r2SCAN gives the (110) surface of Ba2As [Fm-3m] (16.4 Å film) a surface formation energy of 0.49 J/m2. PBEsol gives Y<sub>4</sub>Se<sub>3</sub>STe<sub>2</sub> [C2] an orientationally averaged electronic relative permittivity ε<sub>r</sub>,∞ of 7.946 and a polarization-averaged long-wavelength refractive index of 2.819. r2SCAN gives a S-on-N substitution (3-fold site) in MoYN<sub>3</sub> [Cmcm] (16.7% S) a length of lattice vector a of 3.399 Å, a unit-cell edge length b of 15.65 Å, a lattice parameter c of 5.962 Å, an average distance from the dopant site to its 2 nearest neighbors of 2.379 Å and a relative change in volume per atom of 17.15 %. LDA predicts that the SnIn (110) surface [I4<sub>1</sub>/amd] (8.6 Å film) has a work function of 4.05 eV.